First-principles data

1. VMo2CrO6 (R3), Cr-site Nb (Nb_Cr), 1 in 4: GGA-PBEsol substitutional energy -1.06 eV
2. FeAl6 (Cmcm), Al-site Ge (Ge_Al) (site 2 of 3), 1 in 24: r²SCAN DOS within ~0.4 eV of EF 0.319 states/eV per atom
3. LiSnS2 (R-3m), (10-10) surface, 8.7 Å film: HSE electron affinity (EA) 4.25 eV
4. rock salt ScSe (Fm-3m), (110) surface, 15.3 Å film: GGA-PBEsol surface energy σ 0.92 J/m^2
5. Y3Sc3In2N8 (P2/m), N-site S (S_N) (next to 1 In, 2 Sc and 3 Y), 1 in 16: GGA-PBEsol substitutional energy 0.56 eV
6. Nb2Ni2GeSi (P4mm), Nb-site Mo (Mo_Nb) (next to 4 Ge, 4 Nb, 4 Ni and 1 Si), 1 in 8: BEEF-vdW substitutional energy 0.72 eV
7. MgCd2HgS4 (I-42m), As substituting for S, 1 in 16: PBEsol0 (remark: doubtful) M_tot per cell 1 Bohr magnetons, largest on-site spin moment 0.368 Bohr magnetons
8. rock salt NbC (Fm-3m), C-site S (S_C), 1 in 27: HSE DOS within ~0.4 eV of EF 0.299 states/eV per atom